Simulation summary

1. pristine anatase TiO2(101), etch step Br2(g) → Br (on 1 O) + Br (on 1 Ti) (Br2 breaking its Br-Br bond), 1.16 nm² supercell: transition-state theory on RPBE//r2SCAN+rVV10 (remark: not checked against measurements; a lower path may exist) log10 of the rate of passage through the TS in s⁻¹ per free site from the gas-phase reactant at 1 Torr and 25 °C -23.5, log10 of the rate of passage through the TS in s⁻¹ per free site from the gas-phase reactant at 1 Torr and 250 °C -12.5, log10 of the rate of passage through the TS in s⁻¹ per free site from the gas-phase reactant at 1 Torr and 600 °C -6.4
2. indium gallium zinc oxide in P2/m, monoclinic, W_In-F_i complex, Ga and Zn ordered in rows, charge +2, on the In site with 6 O at 2.17 to 2.23 Å, atom: O with 1 W at 1.75 Å, 1 Zn at 2.08 Å and 1 F at 2.24 Å, 1.8 Å from the defect: PBEsol ΔSCF on r2SCAN geometries (remark: such values missed their lab check) ΔEB(O 1s) relative to the same site in the perfect lattice 1.11 eV, O 1s XPS chemical shift vs. the mean of all oxygen sites in the defect-free crystal 0.88 eV
3. α-cristobalite SiO2 (101) with silanol number αOH = 4.9 nm⁻² (single silanols), I atom (in H2ISi; bonded to Si; accepting an H bond from O) of the adsorbed product of the step O-H* + SiH2I2 → O-SiH2I* + HI, areal coverage of 0.61 per square nanometer: PBEsol ΔSCF on r2SCAN+rVV10 geometries (remark: not checked against measurements; the product may have lower forms) ΔBE(I 3d5/2) vs. I bonded to Si in SiH2I2(g) -0.41 eV
4. elementary step CH3O* + * → CH3* + O* on Cu(111): optB88-vdW//rev-vdW-DF2 (remark: the same calculation in rev-vdW-DF2 missed its lab check) energy barrier for the surface reaction from the adsorbed initial state 1.79 eV
5. substitutional nitrogen impurity (N_O) in amorphous In-Ga-Zn-O of composition In:Ga:Zn = 2:1:3, O site with d(O–Ga) = 1.87 Å and d(O–Zn) = 1.97, 2.02, 2.20 Å in the defect-free cell, εF at CBM, μ = ½E(N2) and ½E(O2): DD-PBE0 (remark: a learned potential made the glass; not checked against measurements, and a related check on crystals missed; a single hole may be bound too weakly; one site in one model) energy required to form the defect in charge state 0 4.84 eV
6. single Sb adatom on a free-standing h-BN monolayer containing a divacancy: rev-vdW-DF2 on r2SCAN+rVV10 geometries (remark: the same calculation in r2SCAN+rVV10 missed its lab check) binding strength at the deepest site, measured from the isolated atom (positive if bound) 5.75 eV, transition-state energy relative to the isolated atom, for passage through the sheet -4.25 eV, energy at the most stable site relative to an adatom on the pristine sheet -5.57 eV, transition-state energy of through-layer migration, adatom on the pristine layer as reference -4.08 eV
7. C2H5(ads) → CH3CH(ads) + H(ads) on Al-terminated γ-TiAl(110): RPBE//rev-vdW-DF2 energy barrier for the surface reaction from the adsorbed initial state 1.20 eV
8. otherwise H-covered Ge(110), band of the bend of H bonded to Ge and Si (the lower in wavenumber of 2 such; one mode per cell) at the reacting site after the step SiH3* → SiH* + H2(g) (at two bonded surface atoms (Ge-SiH3 and Ge-H)), 1.4 nm² cell: rev-vdW-DF2 (remark: the product may have lower forms) harmonic wavenumber 641 1/cm